| crystal | space group | functional | remark | formation energy [eV per atom] |
|---|---|---|---|---|
| ordered Mg0.2Cd0.2Zn0.6Te | #160 | vdW-DF-cx | doubtful: it includes the strain energy of another functional's geometry | -0.45 |